Calculated properties

rev-vdW-DF2 predicts that an ordered monolayer of the alcohol C4H10O (R-OH → RO* + ½ H2, R = butyl) on bare Cu(111) (4.55 molecules per nm², 1 per cell) (remark: this kind of calculation missed its lab check; such changes were mostly too negative) has a work function change upon coating of -1.65 eV.